* (0001) RuCo₂ surface (space group P3̄m1), 6.2 Å thin film: DFT-PBE vacuum work function 4.96 eV
* IrCoNiSi6 (space group I4mm), (100) surface, 7.7 Å film: revPBE vacuum work function 4.62 eV